Calculated properties

r2SCAN ΔSCF on r2SCAN+rVV10 geometries predicts that a surface Hf atom (bonded to 6 O, and to Cl of the adsorbate; 1.3 Å below the adsorbate-free surface's top heavy atom) beside reacted SiMe2Cl2 (split into C2H6ClSi (on O) and Cl (on Hf)) on amorphous HfO2 with 6.7 OH per nm² (coverage 0.84 per nm²) (remark: its lab check passed, but had no case like this; one small patch, and a learned potential made the glass; other products may be lower; less sure for a transition metal in a compound) has a Hf 4f7/2 CLS relative to the substrate component of 0.89 eV, an initial-state term of ΔEB(Hf 4f7/2) relative to the substrate line of 0.70 eV and a Hf 4f7/2 XPS shift due to final-state effects, measured from the substrate's own peak of 0.19 eV.